With r²SCAN ΔSCF on r²SCAN+rVV10 geometries, we obtain for a C atom (in C2H4O; bonded to 3 H and C) of reacted MeCHO (turned into C2H5O2 (with OH from the slab, on Si)) on hydroxylated α-cristobalite SiO2(101) (single silanols, 4.9 OH/nm²) (adsorbed at a surface density of 0.61 × 10¹⁴ per cm²) (remark: its lab check passed, but had no case like this; other products may be lower) a binding energy E_b of the carbon 1s level with respect to the vacuum level of the surface without adsorbates (calibrated to one measured line) of 290.60 eV.